DFT results

gas-phase reaction PdMe2(tmeda) → PdMe2 + tmeda, tmeda: tetramethylethylenediamine
functional: PBE0-D3(BJ)
Pd-L bond length in the reactant (L = leaving ligand, bound through N): 2.245 Å
total Wiberg-Mayer bond order to the leaving ligand: 0.35
q_Bader(LG), reactant (LG = leaving group): 0.20 e
electronic dissociation energy with fragments kept at their geometries in the reactant: 199 kJ mol⁻¹